crystal & symmetry & theory & G [GPa] & elastic modulus (E) [GPa] \\
\hline
Sr-Ga-Sn compound SrGaSn & P6$_{3}$/mmc, no. 194 & r2SCAN+rVV10 & 32 & 77 \\
Ti$_{2}$CH$_{2}$ & P-3m1, no. 164 & DFT-r2SCAN & 137 & 332 \\
orthorhombic molybdenum nickel boride & - & DFT-r2SCAN & 195 & 486 \\
Li$_{7}$NH$_{4}$ & I4/mmm, no. 139 & DFT-r2SCAN & 31 & 73 \\